Simulation summary

MnNiO2 [I41/amd]; PW91; magnetic moment: 1.55 μB per atom
Ce2BiO2 [No. 139], +3% biaxial strain in the (100) plane; PBEsol; magnetic moment: 0.24 μB per atom